DFT results

| Compound | System | Theory | N↑ − N↓ summed over all N atoms [electrons] | N↑ − N↓ summed over all Rh atoms [electrons] | N↑ − N↓ summed over all Si atoms [electrons] |
|---|---|---|---|---|---|
| β-Si₃N₄ | rhodium substituting for silicon, 0 charge state, S = 1/2, symmetry close to Cs | DD-PBE0 on HSE06 geometries | 0.39 | 0.57 | 0.04 |